Computed values

Compound  Space group  System  Functional  Result
trigonal KScSe2  #164  (10-10) surface plane, film 13.6 angstroms in thickness  MS1  E_vac − E_CBM 2.93 eV
orthorhombic CaMgCu  #57  magnesium-site indium (In_{Mg}), substituted fraction x = 1/8  hybrid DFT (HSE06)  D(E) averaged from about 0.4 eV below to about 0.4 eV above E_F 0.410 states/eV per atom
monoclinic Y2GaGe2  #12  -  DFT (PBEsol)  cell volume per atom 20.8 Å3/atom
hexagonal Pt2B  #194  platinum-site cobalt (Co_{Pt}), substituted fraction x = 1/16  DFT (PBEsol)  D(E) averaged from about 0.4 eV below to about 0.4 eV above E_F 0.538 states/eV per atom; spin polarization near the Fermi level -9.54 %; highest spin magnetic moment among all atomic sites 1.068 μB
rhombohedral SrPt3  #166  neutral platinum vacancy defect (Vac_{Pt}) (site 2 of 3), supercell size: 36 atoms, chemical potential limit: Sr-rich  DFT (PBEsol)  E_form -0.14 eV
tetragonal ScPd4As2  #136  (001) surface plane, film 8.0 angstroms in thickness  DFT (PBEsol)  surface energy γ 1.37 J/m2
trigonal Zr3MoAl2N2  #156  (11-20) surface plane, film 6.4 angstroms in thickness  r²SCAN+D3(BJ)-ATM  surface energy γ 2.02 J/m2
trigonal NiCu5  #164  (11-20) surface plane, film 5.0 angstroms in thickness  WC  calculated E_g 0.00 eV